{"compound": "(Ca, Si)-codoped w-AlN with Ca on 8.33% and Si on 8.33% of cation sites", "system": "(0001) film, biaxial strain ε = -1%, one Al40Ca4Si4N48 quasirandom cell, no domain walls", "method": "DFT (r2SCAN)", "remark": "the same calculation in r2SCAN+rVV10 missed its lab check", "piezoelectric modulus d33,f of a laterally clamped film along the surface normal [pm/V]": 3.56}
{"compound": "polar orthorhombic (Pca21) HfO2 with La on 6.25% of the cation sites and Ta on 6.25% of the cation sites", "system": "(001) film at +2% biaxial strain, one quasi-random Hf28La2Ta2O64 cell, single domain, axis 1 the long one and 3 along the polarization as counted from fluorite", "method": "DFT (r2SCAN)", "remark": "not checked against measurements", "piezoelectric modulus d33,f of a laterally clamped film along the surface normal [pm/V]": -8.39}
{"compound": "wurtzite-structure GaN with 8.33% of its cation sites occupied by Y", "system": "(0001) film, biaxial strain ε = -3%, one Ga44Y4N48 quasirandom cell, no domain walls", "method": "DFT (r2SCAN)", "remark": "the same calculation in r2SCAN+rVV10 missed its lab check", "piezoelectric modulus d33,f of a laterally clamped film along the surface normal [pm/V]": 1.38}
{"compound": "(Zn, Ti)-codoped w-GaN with Zn on 8.33% and Ti on 8.33% of cation sites", "system": "(0001) film, biaxial strain ε = 0%, one Ga40Zn4Ti4N48 quasirandom cell, no domain walls", "method": "r2SCAN+rVV10", "remark": "this method missed its lab check", "piezoelectric modulus d33,f of a laterally clamped film along the surface normal [pm/V]": 2.54}
{"compound": "polar orthorhombic (Pca21) ZrO2 with Gd on 6.25% of the cation sites, Ga on 6.25% of the cation sites and compensating vacancies on 3.12% of the O sites", "system": "stress-free, one quasi-random Zr28Gd2Ga2O62 cell, single domain, axis 1 the long one and 3 along the polarization as counted from fluorite", "method": "DFT (PBEsol)", "remark": "not checked against measurements; functionals disagree widely", "effective piezoelectric coefficient d33,f of a clamped film along c [pm/V]": -1.92}
{"compound": "(Zn, Zr)-codoped w-AlN with Zn on 16.7% and Zr on 16.7% of cation sites", "system": "(0001) film, biaxial strain ε = +2%, one Al32Zn8Zr8N48 quasirandom cell, no domain walls", "method": "DFT (LDA)", "remark": "the same calculation in r2SCAN+rVV10 missed its lab check", "piezoelectric modulus d33,f of a laterally clamped film along the surface normal [pm/V]": 13.72}
{"compound": "wurtzite-structure Al0.75Sc0.25N with 16.7% of its cation sites occupied by Y", "system": "(0001) film, biaxial strain ε = 0%, one Al28Sc12Y8N48 quasirandom cell, no domain walls", "method": "DFT (LDA)", "remark": "the same calculation in r2SCAN+rVV10 missed its lab check", "piezoelectric modulus d33,f of a laterally clamped film along the surface normal [pm/V]": 16.09}
{"compound": "orthorhombic Pca2₁ ZrO2", "system": "(111)-oriented film, ε = +2% (biaxial), monodomain, x1 along the long cell axis, x3 along P referenced to fluorite", "method": "r2SCAN+rVV10", "remark": "not checked against measurements", "piezoelectric modulus d33,f of a laterally clamped film along the surface normal [pm/V]": -1.13}